Computed values

Q: What does PBEsol on r²SCAN geometries give for F on O's site (1.4 Å outside the electrode's outer plane that the polarization points away from; nearest its centre are F at 0.0 Å, Ti at 2.2 Å and Ti at 2.2 Å) in a stack of orthorhombic Hf0.5Zr0.5O2 slab between the (111) surfaces of two TiN electrodes (remark: atoms' shifts narrowly missed their lab check; one small model of the interface; atoms move off their sites; the stack's own moments are left out)?
A: The defect-induced Ti 2p core-level binding energy shift (initial-state approximation, single atom at 2.2 Å from the defect centre, lower-valued of 2 groups there) is -0.11 eV, the defect-induced Ti 2p XPS binding energy shift in the initial-state approximation for the one atom of the higher-valued of 2 types located 2.2 Å from the center of the defect is 0.17 eV, the defect-induced Hf 4f core-level binding-energy shift without final-state effects, for an individual atom 2.3 Å from the defect centre is 0.28 eV, the defect-induced Hf 4f core-level binding-energy shift without final-state effects, for an individual atom 2.4 Å from the defect centre is -0.06 eV, the defect-induced O 1s core-level binding-energy shift without final-state effects, for an individual atom 2.4 Å from the defect centre is -0.20 eV and the defect-induced O 1s core-level binding-energy shift without final-state effects, for an individual atom 2.6 Å from the defect centre is -0.06 eV.

Q: What does PBEsol on r²SCAN geometries give for H on O's site (1.6 Å into the monoclinic HfO2(001) from the electrode's outer plane; nearest its centre are H at 0.0 Å, Ti at 1.8 Å and Hf at 2.0 Å) in a stack of Ti3AlC(001)/monoclinic HfO2(001)/Ti3AlC(001) (remark: atoms' shifts narrowly missed their lab check; one small model of the interface; the stack's own moments are left out)?
A: The defect-induced Ti 2p core-level binding-energy shift without final-state effects, for an individual atom 1.8 Å from the defect centre is -0.25 eV, the defect-induced Hf 4f core-level binding-energy shift without final-state effects, for an individual atom 2.0 Å from the defect centre is -0.06 eV, the defect-induced Hf 4f core-level binding-energy shift without final-state effects, for an individual atom 2.1 Å from the defect centre is -0.09 eV, the defect-induced O 1s core-level binding-energy shift without final-state effects, for an individual atom 2.4 Å from the defect centre is 0.23 eV, the defect-induced O 1s core-level binding-energy shift without final-state effects, for an individual atom 2.6 Å from the defect centre is 0.02 eV and the defect-induced Al 2p core-level binding-energy shift without final-state effects, for an individual atom 2.6 Å from the defect centre is 0.09 eV.

Task: estimate the PBEsol on r²SCAN geometries result for interstitial O (1.8 Å into the amorphous Ta2O5 from the electrode's outer plane; nearest its centre are O at 0.0 Å, Ti at 1.8 Å and Ti at 1.8 Å) in a stack of TiN(001)/amorphous Ta2O5/TiN(001) with an excess of 5.2 O atoms nm⁻² (remark: atoms' shifts narrowly missed their lab check; one small model of the interface; includes a wider rearrangement of the stack; atoms move off their sites).
Answer: defect-induced Ti 2p core-level binding energy shift (initial-state approximation, mean of 2 atoms at 1.8 Å from the defect centre) 0.14 eV, defect-induced O 1s core-level binding-energy shift without final-state effects, for an individual atom 2.6 Å from the defect centre 0.10 eV, defect-induced N 1s core-level binding-energy shift without final-state effects, for an individual atom 2.7 Å from the defect centre -0.05 eV, defect-induced O 1s core-level binding-energy shift without final-state effects, for an individual atom 2.8 Å from the defect centre -0.24 eV, defect-induced N 1s core-level binding-energy shift without final-state effects, for an individual atom 2.8 Å from the defect centre -0.60 eV and defect-induced O 1s core-level binding-energy shift without final-state effects, for an individual atom 2.9 Å from the defect centre -0.04 eV

Q: What does PBEsol on r²SCAN geometries give for F on O's site (1.9 Å into the amorphous ZrO2 from the electrode's outer plane; nearest its centre are F at 0.0 Å, Ti at 2.1 Å and Zr at 2.2 Å) in a stack of TiN(001)/amorphous ZrO2/TiN(001) with an excess of 5.2 O atoms nm⁻² (remark: atoms' shifts narrowly missed their lab check; one small model of the interface)?
A: The defect-induced Ti 2p core-level binding-energy shift without final-state effects, for an individual atom 2.1 Å from the defect centre is -0.19 eV, the defect-induced Zr 3d core-level binding-energy shift without final-state effects, for an individual atom 2.2 Å from the defect centre is 0.26 eV, the defect-induced Zr 3d core-level binding-energy shift without final-state effects, for an individual atom 2.3 Å from the defect centre is 0.14 eV, the defect-induced O 1s core-level binding-energy shift without final-state effects, for an individual atom 2.6 Å from the defect centre is 0.05 eV, the defect-induced O 1s core-level binding-energy shift without final-state effects, for an individual atom 2.7 Å from the defect centre is 0.04 eV and the defect-induced O 1s core-level binding-energy shift without final-state effects, for an individual atom 2.8 Å from the defect centre is 0.09 eV.